First-principles data

a single Ta adatom on free-standing pristine monolayer h-BN under 2% biaxial tensile strain (at the transition state for passing through) was studied in r2SCAN+rVV10, where its deformation energy of the sheet equals 12.22 eV. Within r2SCAN+rVV10, one Se atom on free-standing monolayer 1H-MoS2 with O in place of one S of the upper face (at the transition state for passing through) (remark: bonds of the sheet break open; new bonds form within the sheet) is found to have a deformation energy of the sheet of 7.41 eV and a net spin moment of 0.00 μB.